* V2WPd (Cmmm): r²SCAN nearest neighbours (V–Pd) 2.64 Å, nearest neighbours (W–W) 2.66 Å